According to optB88-vdW on rev-vdW-DF2 geometries, an ordered monolayer of the carboxylic acid C11H5F17O2 (R-COOH → RCOO* + ½ H2, R = 1H,1H,2H,2H-perfluorodecyl) on bare Pt(111) surface (3 molecules per nm², 1 per cell) (remark: not checked against measurements) has a reaction energy per molecule (from the uncoated surface and the gas, negative if favourable) of -1.47 eV.
According to r2SCAN on HSE06 geometries, a substitutional Re impurity at the Al site (Re_Al) in wurtzite AlN (space group P6_3mc, hexagonal) (charge +3, spin 1/2, about Cs symmetry, nucleus: Al with 4 N at 1.86 to 2.01 Å, 3.23 Å from the atom with the most spin) (remark: the isotropic part lacks core polarization) has an isotropic ²⁷Al hyperfine coupling a of 19.4 MHz and an axial ²⁷Al hyperfine coupling b (A∥ = a + 2b) of 3.22 MHz.
At the r2SCAN+rVV10 level, the reaction O-InMe2* + glycol → O-InMe(OCH2CH2OH)* + CH4 (co-reactant's ligand exchange; following O-H* + InMe3 → O-InMe2* + CH4; the grafted In is bonded to one O and one OH of the surface) on (101) face of α-cristobalite (SiO2) bearing 4.9 single silanols (≡Si–OH) per square nanometre (1.63 nm² cell) (remark: this method missed its lab check on barriers) shows an activation barrier (from the adsorbed state) of 1.07 eV, a transition-state energy (relative to the separated reactants) of -0.13 eV and a reverse barrier (from the adsorbed products) of 1.09 eV.
According to r2SCAN on HSE06 geometries, the Ti–C complex (Ti_Si–C_i) in 4H-SiC (4H polytype, charge -1, spin 1/2, on the quasi-cubic site of Si, about Cs symmetry, nucleus: Ti with 5 C at 1.91 to 2.09 Å, part of the defect, 1.91 Å from the atom with the most spin) (remark: transition-metal guests' couplings missed their lab check; the orbital term is left out, and may be large; in a test radical the isotropic part was over 25% off the all-electron value) has an axial ⁴⁷Ti hyperfine coupling b (A∥ = a + 2b) of 2.21 MHz.
According to r²SCAN, an H that isn't a hydroxyl's at interstitial H (charge 0; with a neutral H atom or a hole on O) in amorphous ternary oxide containing indium and zinc in a mole ratio of 5 to 1 (remark: a learned potential made the glass; such forms are almost never the stable ones; most sites ionize in HSE06) has an isotropic ¹H hyperfine coupling (mean over 4 sites) of 831 MHz, an isotropic ¹H hyperfine coupling (lowest of 4 sites) of 635 MHz, an isotropic ¹H hyperfine coupling (highest of 4 sites) of 1118 MHz and a scatter (1σ) of the isotropic ¹H hyperfine coupling (over 4 sites) of 209 MHz.
At the RPBE at r2SCAN's lattice level, a substitutional Mg impurity at the Zr site (Mg_Zr) in monoclinic ZrO2 (charge 0, C1 symmetry, local vibrational mode: the only one, mainly a stretch of O-O) (remark: its lab check passed, but had no case like this) shows a harmonic wavenumber of 829 cm-1.
At the r²SCAN level, an O atom (neighbours Ga at 1.94 Å (which has 4 O), Ga at 2.12 Å (5 O), In at 2.15 Å (6 O), In at 2.30 Å (4 O); 2.18 Å from the defect) at an O vacancy with one H 3.5 Å away (charge -1; as H on metal; the missing O was bonded to 1 In and 2 Ga; the metals nearest to the vacant site are In at 1.5 Å, Ga at 1.7 Å, In at 2.6 Å, Ga at 2.9 Å and Ga at 3.2 Å) in amorphous In-Ga-Zn oxide (In:Ga:Zn = 1:2:1) (remark: such values missed their lab check; a learned potential made the glass; metals trap two of the electrons, and in HSE06 such forms are almost never as stable as charge +1) shows a quadrupole coupling C_Q of ¹⁷O of 1.15 MHz and a field-gradient asymmetry η of 0.53.
At the r2SCAN+rVV10 level, P in an interstitial position (P_i) in antimonselite (Sb2Se3) (remark: this charge state isn't settled) shows a distance from the P atom to its nearest neighbour, Se (charge -3) of 2.32 Å.